- Heusler LaAu2In [Fm-3m]: r2SCAN formation energy -0.76 eV/atom
- F4NiSn [#43]: r²SCAN+U formation energy -2.22 eV/atom